Calculated properties

Within r2SCAN-D4/SMD//B3LYP-D4, the aqueous cleavage of the Si-N bond of Si(NHSiH3)F2-NHSiH3 (a cluster model of silicon nitride) by HF with HCl (3 further explicit waters, etchant at 1 mol/L, its parts already together, associative path) (remark: this method missed its lab check; ωB97M-V's Si-N barriers are far below those from measured etch rates) is found to have a Gibbs energy barrier at 25 °C (largest rise from the reactants or any minimum reached first) of 55.9 kJ/mol and a log10 of the Eyring rate per bond in s⁻¹ (25 °C, 1 mol/L of preassociated etchant) of 3.0.

N on O's site near the interface of amorphous Al2O3 on amorphous InGaZn4O7 (0.0 Å into the amorphous Al2O3 from interface 1, at a site bonded to 2 Al + 2 Zn) was studied in TASK (remark: one site in one model; not converged with the cell's size; the same calculation in HSE06 missed its lab check), where its effective correlation energy U (charge 0) equals -0.36 eV.

the homogeneous gas-phase protolytic reaction between SiF4 and (CH3)3CNH2 producing SiF3NHC(CH3)3 and HF was studied in ωB97X-D3(BJ), where its reaction entropy at 298 K and 1 bar equals -7.7 J/(mol K) and its zero-point contribution to the reaction enthalpy equals -8.3 kJ/mol.

Within r2SCAN+rVV10, the reaction In(CH3)3(g) → In(CH3)2* + CH3* (dissociative adsorption) at the two atoms of one dimer (bare Ge and bare Ge) on otherwise H-covered Ge(001) with a (2×1) reconstruction (periodic surface cell, 2.56 nm²) is found to have a zero-point correction to the adsorption energy before reaction of 0.03 eV and a zero-point correction to the reaction energy (from the separated reactants to the product) of 0.08 eV.

Within ωB97M-V//ωB97X-D3(BJ), the gas-phase dissociation TaCl4(Me-amd)⁺ → TaCl4 + Me-amd⁺ (rearranged) (Me-amd: N,N'-dimethylacetamidinato) (remark: not checked against measurements) is found to have a dissociation energy at 0 K of 3.90 eV.

cubic GaSb (F-43m) (biaxial tension, ε_xx = ε_yy, σ_zz = 0, z ⊥ (111)) was studied in r2SCAN meta-GGA, where its stiffness of the softest long-wavelength acoustic wave (at 16% biaxial strain) equals 8.9 GPa.

Vanadium at the C position in orthorhombic Si2CN4 (Aea2) was studied in HSE06 hybrid DFT, where its distance from the V atom to its nearest neighbour, N (charge +1) equals 1.62 Å, its displacement of the V atom from the lattice site (charge +1) equals 1.13 Å, its distance from the V atom to its nearest neighbour, N (charge 0) equals 1.66 Å, its displacement of the V atom from the lattice site (charge 0) equals 1.12 Å, its distance from the V atom to its nearest neighbour, N (charge -1) equals 1.69 Å and its displacement of the V atom from the lattice site (charge -1) equals 1.13 Å.

A C atom (bonded to H and 2 C, and to Mo of the surface; C-C 1.43 to 1.45 Å, C-surface Mo 2.20 Å; one of 2 alike) of intact adsorbed SiPh(OMe)3 on clean Mo(110) surface (surface concentration Γ = 0.65 nm⁻²) was studied in r2SCAN ΔSCF on r2SCAN+rVV10 geometries (remark: not checked against measurements), where its core-level C 1s binding-energy shift (relative to C bonded to H and 2 C in gaseous SiPh(OMe)3, C-C 1.39 Å, the lower in binding energy of 2 such, after adding the adsorbate-free surface's work function) equals -1.56 eV, its initial-state part of the C 1s shift (relative to C bonded to H and 2 C in gaseous SiPh(OMe)3, C-C 1.39 Å, the lower in binding energy of 2 such, after adding the adsorbate-free surface's work function) equals 1.20 eV and its final-state (screening) part of the C 1s shift (relative to C bonded to H and 2 C in gaseous SiPh(OMe)3, C-C 1.39 Å, the lower in binding energy of 2 such, after adding the adsorbate-free surface's work function) equals -2.76 eV.

the product complex of the gas-phase silylation Rh(acac)(cod) + SiHCl3 → Rh(SiCl3)(cod) + Hacac (singlet; Hacac: acetylacetone (enol), acac: acetylacetonate, cod: 1,5-cyclooctadiene) was studied in ωB97X-D3(BJ), where its Rh-O distance (bond that the reaction breaks) equals 2.14 Å, its Rh-O Mayer bond order (bond that the reaction breaks) equals 0.17, its H-Si distance (bond that the reaction breaks) equals 4.13 Å, its H-Si Mayer bond order (bond that the reaction breaks) equals 0.00, its Rh-Si distance (bond that the reaction forms) equals 2.30 Å and its Rh-Si Mayer bond order (bond that the reaction forms) equals 0.90.

Ge–Si bond cleavage in Ge(SiH3)(OH)2-SiH3 (a cluster model of SiGe) by OH⁻ in aqueous solution (2 extra explicit H2O, [etchant] = 1 M, associative pathway) was studied in ωB97M-V/SMD//B3LYP-D4 (remark: this method missed its lab check; ωB97M-V's barriers for Ge and SiGe are far above those from measured etch rates), where its gas-phase electronic part of the Gibbs energy barrier at 25 °C equals -85.9 kJ/mol, its continuum solvation part of the Gibbs energy barrier at 25 °C equals 105.7 kJ/mol, its zero-point part of the Gibbs energy barrier at 25 °C equals -3.2 kJ/mol, its thermal enthalpy part of the Gibbs energy barrier at 25 °C equals -0.4 kJ/mol and its entropic (-TΔS) part of the Gibbs energy barrier at 25 °C equals 48.0 kJ/mol.

the gas-phase dissociative ionization e⁻ + S(OH)(OtBu) → S(OtBu)⁺ (as loosely held pieces) + OH + 2 e⁻ was studied in PBE0-D3(BJ)//ωB97X-D3(BJ) (remark: not checked against measurements), where its thermochemical threshold energy at 0 K equals 10.81 eV.

Within RPBE on rescaled r2SCAN geometries, an excess oxygen atom in a-Mo36Si18N46 (in a single cell, at the maximum saddle of the easiest endless path, nearby Si 1.77, Mo 2.04, Mo 2.14, Mo 2.37, Mo 2.51, Mo 2.61 Å, excluding zero-point vibrations) (remark: not checked against measurements; for H in metallic glasses such barriers are mostly above the measured ones; a learned potential made the glass) is found to have an activation energy of permeation (per atom, from triplet O2 gas) of 0.36 eV.